DFT results

With PBE+rVV10L, we obtain for a sheet of MoZrTiS6 a workfunction of 5.7 eV.
Calculations on a 2D form of NbVS4 with DFT-PBE yield a workfunction of 5.9 eV.
Calculations on a 2D form of MoVS4 with DFT-PBE yield a workfunction of 5.9 eV.
With DFT-PBEsol, we obtain for a 2D form of TaBiS2Se2 (remark: doubtful) a workfunction of 5.5 eV.
With DFT-PBEsol, we obtain for a 2D form of ordered GeS0.5Se1.5 a workfunction of 5.6 eV.
Calculations on a 2D form of BaSiCS with DFT-PBEsol (remark: doubtful) yield a workfunction of 5.1 eV.
Calculations on a 2D form of VHfSe2Te2 (-1% uniaxial strain along the shortest lattice vector) with DFT-PBEsol (remark: doubtful) yield a workfunction of 5.2 eV.
With DFT-PBEsol, we obtain for a 2D form of PtHfSeSTe2 a workfunction of 4.6 eV.
Calculations on a 2D form of ordered Zr0.5Ti0.5Te2 (isotropic in-plane strain of +1.2%) with DFT (LDA) yield a workfunction of 5.1 eV.
With DFT-PBEsol, we obtain for a 2D form of copper dichloride (isotropic in-plane strain of +2%) (remark: doubtful) a workfunction of 6.5 eV.
Calculations on a 2D form of WSO6 with r2SCAN+rVV10 (remark: doubtful) yield a workfunction of 9.6 eV.
With DFT-PBE, we obtain for a sheet of WZrS4 (+0.5% uniaxial strain in its plane, at right angles to a shortest lattice vector) a workfunction of 6.1 eV.
Calculations on a 2D form of WNI (fixed WNBr cell) with DFT-PBE (remark: doubtful) yield a workfunction of 5.0 eV.
With DFT-PBEsol, we obtain for a sheet of MoReTe4 a workfunction of 4.4 eV.
Calculations on a 2D form of ordered HfS0.75Te0.75Se0.5 (isotropic in-plane strain of +1%) with DFT-PBEsol yield a workfunction of 5.0 eV.
Calculations on a 2D form of YLaTe6 (isotropic in-plane strain of +3%) with rSCAN yield a workfunction of 5.4 eV.
Calculations on a sheet of WMoTe4 with DFT-PBEsol yield a workfunction of 4.5 eV.
With vdW-DF2, we obtain for a 2D form of TaHfTe4 (isotropic in-plane strain of +2%) a workfunction of 4.7 eV.
With DFT-r2SCAN, we obtain for a 2D form of vanadium(IV) selenide (isotropic in-plane strain of +1.5%) (remark: not the ground state; doubtful) a workfunction of 5.5 eV.
Calculations on a 2D form of WTaS2Se2 (uniaxial strain ε_yy = +0.8%, y in-plane and ⊥ shortest lattice vector) with DFT-r2SCAN (remark: doubtful) yield a workfunction of 5.7 eV.
Calculations on a 2D form of BiFe2Cl with DFT-PBEsol (remark: doubtful) yield a workfunction of 4.4 eV.
With HSEsol, we obtain for a sheet of TiOCl (remark: doubtful: this k-mesh is coarse for a metal) a workfunction of 5.1 eV.
Calculations on a 2D form of ZrNbS2Te2 with DFT-r2SCAN yield a workfunction of 4.9 eV.
Calculations on a sheet of PtSe with rev-vdW-DF2 yield a workfunction of 5.0 eV.
Calculations on a 2D form of Pt3Se4Te2 (isotropic in-plane strain of -1%) with AM05 (remark: doubtful) yield a workfunction of 4.7 eV.
With DFT (LDA), we obtain for a 2D form of GeBiSbSe4 (remark: doubtful) a workfunction of 5.8 eV.
With DFT-r2SCAN, we obtain for a sheet of ReSSe (remark: doubtful) a workfunction of 4.5 eV.
Calculations on a 2D form of SnVSe4 (+1% uniaxial strain along the shortest lattice vector) with DFT-PBE yield a workfunction of 5.4 eV.
With DFT-PBE, we obtain for a sheet of WTiSe3Te (remark: doubtful) a workfunction of 5.4 eV.
Calculations on a 2D form of TiSeTe with DFT-PBEsol (remark: doubtful) yield a workfunction of 4.9 eV.
With DFT-PBEsol, we obtain for a 2D form of WTaTe4 a workfunction of 5.0 eV.
Calculations on a 2D form of WNbS2Se2 (isotropic in-plane strain of -0.75%) with DFT (LDA) (remark: doubtful) yield a workfunction of 5.6 eV.